First-principles data

When IrLa₅Se₄ (I4/mmm, tetragonal) is calculated with optB86b-vdW, the formation energy is -1.8 eV atom⁻¹.

We ran r2SCAN meta-GGA on OsSr₂O₃ (Immm, orthorhombic) and found that its formation energy is -2.1 eV atom⁻¹.

We ran r2SCAN meta-GGA on RbRh2As2 (I4/mmm) and found that its formation energy is -0.7 eV atom⁻¹.

When HfNbInC (P-6m2) is calculated with r2SCAN meta-GGA, the formation energy is -0.7 eV atom⁻¹.

We ran r2SCANh on PaYTe₄ (R3̄m, rhombohedral) and found that its formation energy is -1.2 eV atom⁻¹.

We ran HSE06 hybrid DFT on LaRbS₄ (P4/nbm, tetragonal) and found that its formation energy is -1.4 eV atom⁻¹.

When MnGaGeO5 (Pnnm) is calculated with r2SCAN+U, the formation energy is -2.0 eV atom⁻¹.

When Zr3NbC4 (R-3m) is calculated with r2SCAN meta-GGA, the formation energy is -0.9 eV atom⁻¹.

We ran HSE06 hybrid DFT on B1 strontium telluride and found that its formation energy is -2.0 eV atom⁻¹.

We ran r2SCAN meta-GGA on LuGe2 (Cmcm) and found that its formation energy is -0.6 eV atom⁻¹.

We ran r2SCAN meta-GGA on Fe2Co3Si (P-3m1) and found that its formation energy is -0.3 eV atom⁻¹.

When Mo₂As₃P (Cm, monoclinic) is calculated with DFT (PBEsol), the formation energy is -0.4 eV atom⁻¹.